At the DFT (PBEsol) level, B2 CoAl ([001], [110] shear strain component = +4.5%) (remark: without LO-TO splitting) shows a top optical phonon of 376 cm⁻¹.